formula & space group & theory & result \\
\hline
Mg2Rh4AlGe & P4/mmm & r2SCAN & stiffness matrix element C$_{11}$ 310 GPa; stiffness matrix element C$_{12}$ 114 GPa; stiffness matrix element C$_{13}$ 113 GPa; stiffness matrix element C$_{33}$ 311 GPa; stiffness matrix element C$_{44}$ 96.2 GPa; stiffness matrix element C$_{66}$ 99.9 GPa \\
VFe2AlB4 & Pmmm & r2SCAN & shear modulus G 179 GPa; Young's modulus of elasticity 431 GPa; Poisson's ratio (μ) 0.20; crystallographic density D$_x$ 5.63 g/cc; K 240 GPa; elastic anisotropy (universal index) 0.09 \\
monoclinic Ac$_2$MgIrO$_6$ & #14 & r2SCAN & atomic volume 12.9 Å^3/atom \\
tetragonal Sr$_2$Au$_3$Al$_4$Ge & #115 & r2SCAN & bare Drude plasma energy 4.88 eV; minimum unscreened plasma energy over polarizations 3.02 eV; lowest plasmon excitation energy 12.57 eV; LSPR quality factor −ε′/ε″ (λ = 633 nm) 0.50; fraction of incident sunlight absorbed by an opaque specimen 34 %; daylight transmittance of a 10 nm film 31 % \\
triclinic C$_6$H$_7$NO$_5$ & #2 & r2SCAN+rVV10 & valence-band separation E$_{v1}$ − E$_{v2}$ 0.00 eV \\
LaMg2Ge & P4/mmm & r2SCAN & perceptual lightness L* 83; a* 0.00; CIELAB b* 6; chroma (C*$_{ab}$) 6 \\
rhombohedral Zr$_6$OS & #148 & r2SCAN & 400–700 nm absorption cross section per volume of a sphere in water in the small-particle limit 13 μm²/μm³; 700–1350 nm absorption cross section per volume of a sphere in water in the small-particle limit 4.6 μm²/μm³ \\
tetragonal Fe$_5$Se$_4$ & #87 & r2SCAN & logarithmic volume derivative of the magnetic moment 0.41; K 59.2 GPa \\
Hf2AsSe6 & C2/m & r2SCAN+rVV10 & ΔE$_f$ -0.99 eV atom⁻¹ \\
tetragonal LaCuGeN & #129 & r2SCAN & average Bader charge of La 1.77 e; average Bader charge of Cu -0.11 e; average Bader charge of Ge 0.05 e; average Bader charge of N -1.71 e \\
triclinic C$_{16}$H$_{12}$F$_3$NO$_4$ & #2 & r2SCAN + spin-orbit coupling & r2SCAN gap with SOC 2.11 eV \\
La3Rh2Zn2Si4 & Immm & r2SCAN & K 104 GPa \\